{"formula": "C10H6F3LiN6", "sg": "P-1", "xc": "r2SCAN+rVV10", "distance to the next valence band [eV]": 0.09}
{"formula": "C6H18N4O7S2", "sg": "P-1", "xc": "r2SCAN+rVV10", "distance to the next valence band [eV]": 0.03}
{"formula": "Na4Cd2Si3O10", "sg": "C2/c", "xc": "r²SCAN", "distance to the next valence band [eV]": 0.00}
{"formula": "RaSr2(PO4)2", "sg": "R-3m", "xc": "r²SCAN", "distance to the next valence band [eV]": 0.15}
{"formula": "Cs1 K1 S3 Ti1", "sg": "C2/c", "xc": "r2SCAN+rVV10", "distance to the next valence band [eV]": 0.20}
{"formula": "Cl6 K5 Tl1", "sg": "C2/m", "xc": "r2SCAN+rVV10", "distance to the next valence band [eV]": 0.95}
{"formula": "C14H15FN2O2S", "sg": "P-1", "xc": "r2SCAN+rVV10", "distance to the next valence band [eV]": 0.06}
{"formula": "C22H30MgN4O12", "sg": "P-1", "xc": "r2SCAN+rVV10", "distance to the next valence band [eV]": 0.04}
{"formula": "Pb2 Sb2 Te5", "sg": "P-3m1", "xc": "r2SCAN+rVV10", "distance to the next valence band [eV]": 0.45}
{"formula": "C20H14Cl2", "sg": "P21/c", "xc": "r2SCAN+rVV10", "distance to the next valence band [eV]": 0.03}
{"formula": "NaBrO2·3H2O", "sg": "P-1", "xc": "r2SCAN+rVV10", "distance to the next valence band [eV]": 0.19}
{"formula": "Cs1 F6 K1 Te1", "sg": "P3", "xc": "r²SCAN", "distance to the next valence band [eV]": 1.60}
{"formula": "Ag2 S4 Si1 Sn1", "sg": "Pmn21", "xc": "r²SCAN", "distance to the next valence band [eV]": 0.00}
{"formula": "Mo1 S3 Se1 W1", "sg": "P-6m2", "xc": "r2SCAN+rVV10", "distance to the next valence band [eV]": 0.00}
{"formula": "C2H8B2F6LiNO", "sg": "Cmcm", "xc": "r2SCAN+rVV10", "distance to the next valence band [eV]": 0.07}
{"formula": "F7 Th1 Tl3", "sg": "Cmcm", "xc": "r²SCAN", "distance to the next valence band [eV]": 0.22}